Simulation summary

DFT (r2SCAN) gives a single silicon atom adsorbed on the Si/W-terminated (110) facet of C11b-structured WSi$_2$ (bulk-truncated surface) (remark: not checked against measurements; this ideal face wouldn't be stable in equilibrium; may not be converged with the cell's size) an E$_f$,eff (300 °C, stoichiometric bulk reference) of -0.52 eV.

DFT (r2SCAN) gives a single molybdenum atom adsorbed on the Mo/Si-terminated (110) facet of C11b-structured MoSi$_2$ (bulk-truncated surface) (remark: not checked against measurements; its lowest form is Mo on Si's site plus Si adatom; uses lower magnetic states in which it wasn't relaxed; this ideal face wouldn't be stable in equilibrium; may not be converged with the cell's size) an E$_f$,eff (300 °C, stoichiometric bulk reference) of 1.96 eV.